Calculated properties

Compound & Symmetry & Functional & Remark & Net magnetic moment [μB/atom] \\
\hline
SrZnAsF & P4/nmm, #129 & r2SCAN+rVV10 & - & 0.0 \\
DyBi2O4Br & P4/mmm, #123 & r2SCAN+rVV10 & 4f moments left out & 0.0 \\
ruarsite (RuAsS) & P21/c & r2SCAN+rVV10 & - & 0.0 \\
Mg3Mo2O7 & Cc, #9 & r2SCAN+U & the magnetic order is undecided & 0.3 \\